O on N's site in a stack of amorphous HfO$_2$ between TiN(111) electrodes with 5.2 more O per nm², 1.1 angstrom beneath interface no. 1 within the electrode, bonding partners 6 Ti, 8.6×10¹³ per square centimetre | DFT (r2SCAN) (remark: one site in one model; the oxide holds a little charge at the Fermi level; only its sign was checked against measurements) | electron Schottky barrier shift (positive if the effective work function rises) 0.01 eV